DFT results

## Ca2 Nb2 O7 in Cc, No. 9
a learned potential, harmonic, on a structure that the potential relaxed and DFT didn't results
lowest Γ-point optical phonon frequency from a machine-learned potential (negative if imaginary): 71 1/cm
highest Γ-point phonon frequency without LO-TO splitting (machine-learning potential): 907 1/cm
lowest phonon frequency at cell-doubling wavevectors from a machine-learning potential (negative if imaginary): 63 1/cm
MLIP minimum phonon frequency ω_min (negative if imaginary, otherwise 0): 0 1/cm
phonon ω_max (MLIP): 926 1/cm
average phonon frequency from a machine-learning interatomic potential: 350 1/cm